Calculations on Pt2Ba6Se [R3] with HSE06 yield a calculated band gap of 0.00 eV.